Computed values

crystal  space group  theory  mean spin polarization of the phonon-limited electrical conductivity [%]  phonon-limited current spin polarization P, maximized over direction [%]  magnitude of the mean spin polarization P of the phonon-limited conductivity [%]  intrinsic (phonon-limited) resistivity along the easy transport direction at 300 K [μΩ-cm]
C15 LuFe2  No. 227  DFT-PBEsol  -9  9  9  21.35
tetragonal MnRhAl2  No. 123  DFT-PBEsol  79  79  79  9.32